Simulation summary

formula	space group	method	remark	result
Pd5In2Sb	I4/mmm	r2SCAN	-	imaginary dielectric function ε2 (interband only) at 0.5 eV 56; imaginary dielectric function ε2 (interband only) at 0.75 eV 41; imaginary dielectric function ε2 (interband only) at 1 eV 30; imaginary dielectric function ε2 (interband only) at 1.25 eV 26; imaginary dielectric function ε2 (interband only) at 1.5 eV 17; imaginary dielectric function ε2 (interband only) at 2 eV 11
Au2CaGeS2Se2	C2	r2SCAN+rVV10	elastically unstable	11 component of the elastic stiffness tensor in Voigt notation 49.0 GPa; 12 component of the elastic stiffness tensor in Voigt notation 17.8 GPa; 13 component of the elastic stiffness tensor in Voigt notation 26.0 GPa; 22 component of the elastic stiffness tensor in Voigt notation 53.6 GPa; 23 component of the elastic stiffness tensor in Voigt notation 11.5 GPa; 33 component of the elastic stiffness tensor in Voigt notation 62.0 GPa
La2O5PtSr	P4/mbm	HSE06	-	calculated energy band gap 3.82 eV
Al3Ba2MgSn4	P-4m2	r2SCAN	-	11 component of the elastic stiffness tensor in Voigt notation 69.3 GPa; 12 component of the elastic stiffness tensor in Voigt notation 44.6 GPa; 13 component of the elastic stiffness tensor in Voigt notation 26.0 GPa; 33 component of the elastic stiffness tensor in Voigt notation 82.8 GPa; 44 component of the elastic stiffness tensor in Voigt notation 33.6 GPa; 66 component of the elastic stiffness tensor in Voigt notation 15.5 GPa